crystal; system; functional; remark; transition level above valence band (+4/+3) [eV]; pressure coefficient of the transition level's height above the valence band (+4/+3) [meV/GPa]; pressure coefficient of the transition level's depth below the conduction band (+4/+3) [meV/GPa]
monoclinic hafnium oxide; oxygen divacancy (Vac_{O}–Vac_{O}), in its lowest form at each charge; r²SCAN; "the pair may not be bound; its two charges lie on unlike sites or axes; not checked against measurements"; 2.35; -38; 43